Calculated properties

Task: estimate the ωB97M-V/C-PCM//B3LYP-D4 result for the Ge-Sn oxidation reaction of GeH2(OH)-SnH3 (a molecular model of GeSn) with aqueous peroxyacetic acid (3 additional explicit water molecules, 1 M etchant, single-step oxidation) (remark: this method missed its lab check; probably too high, as this functional overestimates saddles with a long O-O bond).
Answer: Gibbs energy of the transition state relative to the separated reactants (Ge-O forms, Sn-O forms, Ge-Sn breaks and O-O breaks, 25 °C) 126.2 kJ/mol